DFT results

With DFT (LDA), we obtain for Al2Mo2AgCu3 (P4mm) a density of states within about 0.2 eV of the Fermi level of 0.428 states/eV per atom. With OFR2, we obtain for Sc2AuIn3 (P3m1) a density of states within about 0.2 eV of the Fermi level of 0.237 states/eV per atom. With DFT-PBEsol, we obtain for Co2WGe3 (P-4m2) a density of states within about 0.2 eV of the Fermi level of 0.211 states/eV per atom, a shear modulus (Hill average) of 67.69 GPa, a Young's modulus (Hill average) of 180.4 GPa, an elastic constant C11 of 301.3 GPa, an elastic constant C12 of 118.5 GPa and an elastic constant C13 of 119.8 GPa. With OFR2, we obtain for orthorhombic Co4 Ir2 Mo1 Nb1 (#65) a density of states within about 0.2 eV of the Fermi level of 0.662 states/eV per atom, a spin polarisation near the Fermi level of 10.02 % and a largest spin moment on one atom of 0.459 μB.